## TiV6Mo5 (0 1 0) surface (space group Cmmm, No. 65), slab thickness = 6.5 Å
GGA-PBEsol results
surface energy: 2.96 J/m²

## MgGaAs (0 0 1) surface (space group C2, No. 5), slab thickness = 15.0 Å
HSE12 results
remark: doubtful: it includes the strain energy of another functional's geometry
surface energy: 0.34 J/m²

## Ag4Cu (1 0 1) surface (space group P4/nmm, No. 129), slab thickness = 11.3 Å
r²SCAN results
surface energy: 1.08 J/m²

## Ba4Bi2S (1 0 0) surface (space group C2/m, No. 12), slab thickness = 12.3 Å
HSE results
surface energy: 0.53 J/m²

## InGa4P5 (space group R3m), (11-20) surface, 5.9 Å film
GGA-PBEsol results
surface energy: 0.85 J/m²

## Li3Tl2Br5 (0 1 0) surface (space group C2/m, No. 12), slab thickness = 6.3 Å
HISS results
remark: doubtful: it includes the strain energy of another functional's geometry
surface energy: 0.19 J/m²

## VNbO4 (0 0 1) surface (space group I41/a, No. 88), slab thickness = 5.1 Å
r2SCAN+D3(BJ)-ATM results
remark: doubtful: the cells may differ in a second way, such as a distortion that only some of them made, so their differences needn't come from the stated change
surface energy: 0.84 J/m²

## VRh2Ga (1 0 0) surface (space group I4/mmm, No. 139), slab thickness = 7.8 Å
r2SCAN+D3(BJ)-ATM results
surface energy: 2.46 J/m²

## In5PAs4 (0 0 1) surface (space group I4/mmm, No. 139), slab thickness = 14.0 Å
optPBE-vdW results
remark: doubtful: it includes the strain energy of another functional's geometry
surface energy: 0.43 J/m²

## GaAl4P2Sb3 (0 1 0) surface (space group Cm, No. 8), slab thickness = 8.3 Å
GGA-PBEsol results
surface energy: 0.66 J/m²

## HfTa2Nb2 (0001) surface (space group R-3m, No. 166), slab thickness = 9.5 Å
r²SCAN results
surface energy: 2.72 J/m²

## Ti6MoCu (1 0 0) surface (space group I4/mmm, No. 139), slab thickness = 4.3 Å
GGA-PBEsol results
surface energy: 1.94 J/m²

## CsRb2MgBr5 (1 0 0) surface (space group Immm, No. 71), slab thickness = 7.9 Å
HSE results
surface energy: 0.18 J/m²

## Y3C2 (11-20) surface (space group R-3m, No. 166), slab thickness = 9.0 Å
LDA results
remark: doubtful: it includes the strain energy of another functional's geometry
surface energy: 1.62 J/m²

## Ni2In-type FeNiGe (10-10) surface, slab thickness = 10.4 Å
optB88-vdW results
remark: not the ground state; doubtful: it includes the strain energy of another functional's geometry
surface energy: 1.57 J/m²

## PdNi2Ge2 (0 1 0) surface (space group Pm, No. 6), slab thickness = 9.2 Å
r2SCAN+rVV10 results
surface energy: 1.76 J/m²

## Sn2NiF6 (10-10) surface (space group P-3, No. 147), slab thickness = 10.1 Å
GGA-PBEsol results
surface energy: 0.32 J/m²

## Cr4Fe (space group C2/m), (010) surface, 8.0 Å film
GGA-PBEsol results
surface energy: 3.43 J/m²

## MoPd4 (10-11) surface (space group R-3m, No. 166), slab thickness = 9.5 Å
r2SCAN+D3(BJ)-ATM results
surface energy: 2.20 J/m²

## Sr2ZrTiO6 (1 0 0) surface (space group I4/m, No. 87), slab thickness = 11.2 Å
rigid-ion Morse (force field) results
surface energy: 1.73 J/m²

## Ir3Zn2Ga (0 1 0) surface (space group Cmmm, No. 65), slab thickness = 12.7 Å
OFR2 results
remark: doubtful: it includes the strain energy of another functional's geometry
surface energy: 2.08 J/m²

## MgSc5Ir4 (1 1 0) surface (space group P4/mmm, No. 123), slab thickness = 4.4 Å
optB88-vdW results
remark: doubtful: it includes the strain energy of another functional's geometry
surface energy: 1.54 J/m²

## Al2Si2O7 (space group C2/m), (010) surface, 12.2 Å film
GGA-PBEsol results
surface energy: 1.34 J/m²

## Y4IrAg3 (1 1 0) surface (space group P4/mmm, No. 123), slab thickness = 7.4 Å
PET-OMat-S (machine-learned potential) results
surface energy: 0.88 J/m²

## Mn2FeNi (1 0 0) surface (space group I-4m2, No. 119), slab thickness = 5.2 Å
GGA-PBEsol results
remark: doubtful
surface energy: 3.20 J/m²

## Mg2Rh3Ge2 (10-11) surface (space group R-3m, No. 166), slab thickness = 3.6 Å
GGA-PBEsol results
surface energy: 1.66 J/m²

## Ti2NiAl3 (10-10) surface (space group P63/mmc, No. 194), slab thickness = 4.4 Å
GGA-PBEsol results
surface energy: 1.87 J/m²

## Sr2InReO6 (0 1 0) surface (space group P21/c, No. 14), slab thickness = 8.6 Å
GGA-PBEsol results
surface energy: 1.25 J/m²

## Sr5N2S2 (space group C2/m), (010) surface, 7.3 Å film
r²SCAN results
surface energy: 0.68 J/m²

## Ba2Ag (space group P-3m1), (10-10) surface, 16.4 Å film
SevenNet-l3i5 (machine-learned potential) results
surface energy: 0.19 J/m²

## Ni2AuSn2 (11-20) surface (space group P3m1, No. 156), slab thickness = 4.3 Å
r2SCAN+rVV10 results
surface energy: 1.21 J/m²

## beta1-trinickel silicide (3 1 1) surface, slab thickness = 6.3 Å
GGA-PBEsol results
surface energy: 2.63 J/m²